Computed values

Hf2Sn intermetallic (I4/mmm, No. 139), (001) in-plane biaxial strain of +3%, no out-of-plane cell relaxation; r2SCAN; mean Fermi speed: 3.573 10⁵ m/s; strain energy per atom: 31.78 meV atom⁻¹; avg. in-plane stress (+ = tension): 7.300 GPa